Formula	Space group	Method	Result
orthorhombic LaP₅O₁₄	-	HSE	computed smallest direct gap 7.54 eV; bandgap calculated with spin–orbit coupling (SOC) 7.45 eV
RaNaPO₄	P3m1	HSE	computed smallest direct gap 6.10 eV; bandgap calculated with spin–orbit coupling (SOC) 6.10 eV; computed E_g^dir (with SOC) 6.10 eV